DFT results

formula	case	theory	remark	result
non-crystalline Ga-Zn oxide of metal composition Ga:Zn = 5:1	O atom (neighbours Ga at 1.91 Å (which has 5 O), Zn at 1.92 Å (5 O), Ga at 2.07 Å (5 O), Zn at 2.13 Å (5 O); 3.68 Å from the defect) at an O vacancy (charge 0; the missing O was bonded to 3 Ga; nearest metals Ga at 1.6 Å, Ga at 1.7 Å, Ga at 2.1 Å, Zn at 2.8 Å and Ga at 3.0 Å), 1 eV broadening, energy scale calibrated to ZnO's measured peak	LAK with a full core hole on r2SCAN geometries	such values missed their lab check; a learned potential made the glass	O K-edge onset energy (σ = 0.25 Mb) 531.89 eV; intensity-weighted mean energy of the O K-edge absorption (528–548 eV) 539.08 eV; 1st peak energy in O K-XANES (of 4 peaks) 534.5 eV; O K-edge NEXAFS peak energy (2nd peak out of 4) 536.3 eV; E_peak (O K-edge absorption, peak 3 of 4) 538.6 eV; 4th peak energy in O K-XANES (of 4 peaks) 540.3 eV
non-crystalline In-Ga oxide of metal composition In:Ga = 1:2	O atom (neighbours Ga at 1.91 Å (which has 5 O), Ga at 2.00 Å (5 O), In at 2.10 Å (5 O)), defect-free, quenched sample 3, 1 eV broadening, energy scale calibrated to ZnO's measured peak	r2SCAN with half a core hole	such values missed their lab check; a learned potential made the glass	O K-edge onset energy (σ = 0.25 Mb) 531.75 eV; intensity-weighted mean energy of the O K-edge absorption (528–548 eV) 539.12 eV; 1st peak energy in O K-XANES (of 5 peaks) 533.3 eV; O K-edge NEXAFS peak energy (2nd peak out of 5) 534.8 eV; E_peak (O K-edge absorption, peak 3 of 5) 538.1 eV; 4th peak energy in O K-XANES (of 5 peaks) 540.7 eV
non-crystalline In-Ga oxide of metal composition In:Ga = 1:5	O atom (neighbours Ga at 1.86 Å (which has 5 O), Ga at 1.89 Å (5 O), In at 2.11 Å (6 O)), defect-free, quenched sample 4, 1 eV broadening, energy scale calibrated to ZnO's measured peak	r2SCAN with a full core hole	such values missed their lab check; a learned potential made the glass	O K-edge onset energy (σ = 0.25 Mb) 532.30 eV; intensity-weighted mean energy of the O K-edge absorption (528–548 eV) 539.26 eV; 1st peak energy in O K-XANES (of 3 peaks) 534.5 eV; O K-edge NEXAFS peak energy (2nd peak out of 3) 540.6 eV; E_peak (O K-edge absorption, peak 3 of 3) 547.1 eV
amorphous phase of In-Ga-Zn-O with 2:1:3 cation stoichiometry	O atom (neighbours Ga at 1.82 Å (which has 4 O), Zn at 1.90 Å (4 O), In at 2.21 Å (6 O), In at 2.63 Å (6 O)), defect-free, quenched sample 3, 1 eV broadening, energy scale calibrated to ZnO's measured peak	r2SCAN with half a core hole	such values missed their lab check; a learned potential made the glass	O K-edge onset energy (σ = 0.25 Mb) 532.10 eV; intensity-weighted mean energy of the O K-edge absorption (528–548 eV) 538.83 eV; 1st peak energy in O K-XANES (of 3 peaks) 535.0 eV; O K-edge NEXAFS peak energy (2nd peak out of 3) 538.1 eV; E_peak (O K-edge absorption, peak 3 of 3) 545.6 eV
non-crystalline In-Ga oxide of metal composition In:Ga = 3:1	O atom (neighbours Ga at 1.86 Å (which has 4 O), In at 2.05 Å (4 O), In at 2.37 Å (6 O); 2.42 Å from the defect) at an O vacancy (charge 0; the missing O was bonded to 2 In and 1 Ga; nearest metals In at 1.6 Å, Ga at 1.6 Å, In at 2.3 Å, In at 3.2 Å and Ga at 3.5 Å), 1 eV broadening, energy scale calibrated to ZnO's measured peak	LAK with a full core hole on r2SCAN geometries	such values missed their lab check; a learned potential made the glass	O K-edge onset energy (σ = 0.25 Mb) 530.84 eV; intensity-weighted mean energy of the O K-edge absorption (528–548 eV) 538.43 eV; 1st peak energy in O K-XANES (of 4 peaks) 531.7 eV; O K-edge NEXAFS peak energy (2nd peak out of 4) 534.0 eV; E_peak (O K-edge absorption, peak 3 of 4) 537.3 eV; 4th peak energy in O K-XANES (of 4 peaks) 540.4 eV
amorphous phase of In-Ga-Zn-O with 3:2:1 cation stoichiometry	hydroxyl's O at interstitial H (charge +1)	r2SCAN with half a core hole	such values missed their lab check; a learned potential made the glass; some sites include a lasting rearrangement of the glass	onset energy E_onset of the O K absorption edge at 0.25 Mb (average of 32 site values, 1 eV broadening, calibrated against the measured ZnO peak) 533.54 eV; lowest site-resolved O K-edge NEXAFS onset (32 sites, threshold of 0.25 Mb, spectra broadened by 1 eV and calibrated to the experimental peak of ZnO) 532.40 eV; onset energy E_onset of the O K absorption edge at 0.25 Mb (largest of 32 site values, 1 eV broadening, calibrated against the measured ZnO peak) 534.37 eV; 1σ scatter of the O K-edge XAS onset over 32 sites 0.45 eV; onset energy of oxygen K-shell absorption (0.25 Mb crossing, 1 eV spectral broadening, calibrated with the measured ZnO peak, average of the 3 atoms with bonds to 1 Ga and 1 Zn) 534.05 eV; 4-site average of the K-shell photoabsorption threshold Eth of O in 2-fold In coordination (0.25 Mb crossing, 1 eV smearing, calibrated to the experimental ZnO peak position) 533.13 eV
amorphous-phase Ga2O3	O atom (neighbours Ga at 1.81 Å (which has 4 O), Ga at 1.85 Å (5 O), Ga at 1.96 Å (3 O); 2.5 Å from the defect) at an O vacancy (charge 0; the missing O was bonded to 2 Ga; nearest metals Ga at 1.4 Å, Ga at 1.6 Å, Ga at 2.7 Å, Ga at 3.6 Å and Ga at 3.6 Å), 1 eV broadening, energy scale calibrated to ZnO's measured peak	r2SCAN with half a core hole	such values missed their lab check; a learned potential made the glass	O K-edge onset energy (σ = 0.25 Mb) 533.12 eV; intensity-weighted mean energy of the O K-edge absorption (528–548 eV) 539.60 eV; 1st peak energy in O K-XANES (of 3 peaks) 536.3 eV; O K-edge NEXAFS peak energy (2nd peak out of 3) 538.6 eV; E_peak (O K-edge absorption, peak 3 of 3) 544.1 eV
non-crystalline Ga-Zn oxide of metal composition Ga:Zn = 1:1	O atom (of a hydroxyl; neighbours Ga at 1.86 Å (which has 4 O), Zn at 2.02 Å (4 O); H at 0.986 Å; 0.99 Å from the defect) at interstitial H (charge +1; as a hydroxyl; nearest metals Ga at 2.3 Å, Ga at 2.3 Å, Zn at 2.4 Å, Ga at 2.7 Å and Zn at 3.0 Å), 1 eV broadening, energy scale calibrated to ZnO's measured peak	r2SCAN with half a core hole	such values missed their lab check; a learned potential made the glass; includes a lasting rearrangement of the glass	O K-edge onset energy (σ = 0.25 Mb) 534.00 eV; intensity-weighted mean energy of the O K-edge absorption (528–548 eV) 540.33 eV; 1st peak energy in O K-XANES (of 2 peaks) 537.1 eV; O K-edge NEXAFS peak energy (2nd peak out of 2) 539.6 eV